Computed values

DFT (r2SCAN) run on La4CSe3 (#13), (110)-oriented surface, 10.7 Å slab finished: density of states within about 0.2 eV of the Fermi level = 0.396 states/eV per atom